| compound | case | method | remark | result |
|---|---|---|---|---|
| SiO2(101) (α-cristobalite, single SiOH: 4.9 nm⁻²) | N atom (in a molecule with no bond to the surface; bonded to C and W; one of 2 alike) of intact adsorbed W(NtBu)2(NMe2)2, surface coverage 0.61 nm⁻² | r2SCAN+rVV10 | - | N-C bond distance 1.44 Å; N-W bond distance 1.75 Å; height above the topmost non-hydrogen atom of the adsorbate-free surface 4.7 Å |
| defect complex of N_O and H near the interface of amorphous Al2O3 on amorphous InGaZn4O7 | 6.4 Å from interface 1 on the amorphous InGaZn4O7 side | DFT-HSE06 | one site in one model; this method missed its lab check | isotropic N-14 hyperfine coupling constant of the atom with the largest spin density, charge state +5 40.0 MHz |